DFT results

Rb$_{2}$SnF$_{2}$Cl$_{4}$ [C2/m] was studied in HSE, where its enthalpy of formation equals -2.00 eV per atom.
ZnLaPt$_{2}$Al$_{2}$ [P-3m1] was studied in HSE, where its calculated bandgap equals 0.00 eV.
Sn$_{2}$CuIn [P4/mmm] was studied in GGA-PBEsol, where its bulk modulus B$_{0}$ equals 62 GPa.
Within LDA, CaCdHf2O6 [Imm2] (remark: doubtful: it includes the strain energy of another functional's geometry) is found to have an enthalpy of formation of -3.32 eV per atom.
Within r²SCAN, Pb$_{3}$SnSeTe$_{3}$ [P4/mmm] is found to have an atomic volume of 32.9 Å3/atom.
Within mBJ, CsRbAl$_{2}$S$_{4}$ [C2] (uniaxial strain ∥ [010]: -2%) is found to have a calculated lowest direct bandgap of 5.215 eV.
YMn2O6 [P-31m] was studied in GGA-PBEsol, where its elastic tensor component C$_{13}$ equals 121.3 GPa, its elastic tensor component C$_{33}$ equals 210.3 GPa, its elastic tensor component C$_{44}$ equals 74.22 GPa, its maximum local spin moment equals 2.075 Bohr magnetons, its isotropic Poisson ratio (VRH) equals 0.328 and its longitudinal sound velocity v$_{l}$ (polycrystalline) equals 7.304 km s⁻¹.
As measured, BaSi2 (P4332) has a = 6.715 Å (cubic SrSi2 type, metastable phase). As measured, BaSi2 (orthorhombic BaSi2 type, Pnma) has a density of 3.54 g/cm³. BaSi2 [P4332] was studied in HSE, where its a-axis lattice constant equals 6.717 Å, its density ρ equals 4.242 g/cc, its mean nearest-neighbour (NN) spacing equals 2.756 Å, its shortest bond length from Ba to its first coordination sphere equals 3.379 Å and its longest center-to-vertex distance in the Ba coordination polyhedron equals 3.413 Å.
Within MACE-MPA-0 (machine-learned potential), Cu$_{2}$In$_{2}$Sb [P-3m1] is found to have a softest optical mode frequency at q = 0 (negative if unstable) of 64.29 cm⁻¹.
Within vdW-DF-cx, H$_{2}$Hg$_{2}$O$_{3}$ [P-3m1] (cell parameters taken from H$_{2}$Cd$_{2}$O$_{3}$) (remark: without LO-TO splitting) is found to have a highest Γ-point phonon frequency of 3473 cm⁻¹.
Within GGA-PBEsol, RuNiGe [P4/nmm] is found to have a (ρλ)_ab of 9.132 10⁻¹⁶ Ω m² and a ρ$_{0}$ × λ (∥ c) of 15.64 10⁻¹⁶ Ω m².
Within HSE, Pb$_{2}$Ge$_{2}$STe$_{3}$ [R3m] (+3.6% (0001) biaxial strain, out-of-plane dimension fixed) is found to have a calculated bandgap of 1.32 eV.